Calculated properties

Task: estimate the HSE12 result for Cs$_2$Hg$_2$Br$_2$I$_3$Cl (Pm, monoclinic) (remark: doubtful: it includes the strain energy of another functional's geometry).
Answer: formation energy referenced to the P21/m phases of CsHgBrI$_2$ and CsHgBrCl$_2$ 2.755 meV/atom

Q: What does r2SCAN give for Mg5Pd (P31m)?
A: The density of states within about 0.4 eV of the Fermi energy is 0.364 states/eV per atom.

Q: What does HSE06 give for NaGaAs (C2/m)?
A: The volume per atom is 23 Å³ per atom.

Task: estimate the PBEsol+DMFT result for Co substituting for Fe in FeSi2 (P4/mmm) (25% Co).
Answer: long-time d-shell moment in the paramagnet (maximum over sites) 0.286 Bohr magnetons and largest equal-time local magnetic moment of any d shell 1.590 Bohr magnetons

Task: estimate the HSE06 result for a neutral V vacancy in Sr3VN3 (Cmcm) (28-atom cell).
Answer: net spin magnetic moment per cell 3 Bohr magnetons and largest atomic spin magnetic moment 0.588 Bohr magnetons

Q: What does HSE06 give for a neutral La vacancy (site 1 of 3) in SrLa3Ti4O12 (Pmm2) (40-atom cell, from the pure elements) (remark: doubtful: it includes the strain energy of another functional's geometry)?
A: The E$_{form}$ is 1.3 eV.

Q: What does BLYP give for a neutral vanadium vacancy defect (site 2 of 3) in V$_3$SnO$_8$ (P2, monoclinic) (24-atom cell)?
A: The density of states within about 0.4 eV of the Fermi energy is 0.171 states/eV per atom, the spin polarization near the Fermi level is 57.19 %, the net spin magnetic moment per cell is 1 Bohr magnetons and the largest atomic spin magnetic moment is 0.806 Bohr magnetons.

Task: estimate the BEEF-vdW result for a Si dopant on a Sn site in SnGe$_3$ (R$\bar{3}$m, rhombohedral) (1 in 8).
Answer: density of states within about 0.4 eV of the Fermi energy 0.068 states/eV per atom